First-principles data

Si2CGe (P-4m2) by r2SCAN => lowest zone-center optical phonon frequency (negative if imaginary) 93.20 cm⁻¹
NaLaOsH6 (F-43m) by PBEsol => bulk modulus 64 GPa
Ba2Sc2O5 (P4/mmm) by r2SCAN => volume 15.7 A^3/atom
KPN2 (Fd-3m), on the lattice of RbPN2 by r2SCAN => lowest zone-center optical phonon frequency (negative if imaginary) -200.3 cm⁻¹
Mg2ScCu3 (P4/mmm), same cell size and shape as Mg2ScPd3 by HSE12 => density of states N(E) averaged over approximately E_F ± 0.2 eV 0.318 states/eV per atom
NbCu2 (P6/mmm), at 12 gigapascals by r2SCAN (remark: doubtful) => lowest zone-center optical phonon frequency (negative if imaginary) 111.7 cm⁻¹
Sr2PtAl (Amm2) by r2SCAN => volume 30.0 A^3/atom
Ba2AgMg (Amm2) by PBEsol => density of states N(E) averaged over approximately E_F ± 0.2 eV 0.775 states/eV per atom, average band velocity magnitude at E_F 3.425 10⁵ m/s, Hill shear modulus 8.12 GPa, Young's modulus E in the Hill approximation 21.26 GPa, Hill-averaged Poisson ratio 0.309, longitudinal sound speed in the polycrystalline material 2.567 km s⁻¹